{"compound": "Cd8Al8BiSb7Te8", "space_group": "P1, no. 1", "method": "HSEsol", "magnetization M [μB/atom]": 0.00}
{"compound": "CsK(ClO4)2", "space_group": "R-3m, no. 166", "system": "(0001)-oriented surface", "method": "DFT-r2SCAN", "surface energy σ [J m-2]": 0.20}
{"compound": "KBaPSe4", "space_group": "Pnma, no. 62", "system": "(101)-oriented surface", "method": "r2SCAN+rVV10", "E_vac − E_CBM (semilocal DFT) [eV]": 3.28, "semilocal IP [eV]": 4.72}
{"compound": "ICl", "space_group": "P2_1/c, no. 14", "method": "DFT-HSE06", "calculated energy gap [eV]": 2.70}